HSE06 predicts that a Bi atom occupying a Se lattice site (site 1 of 4) in Mg3Cd3Se4Te2 (P3m1) (1/16 substitution) has a theoretical HOMO-LUMO gap of 0.000 eV.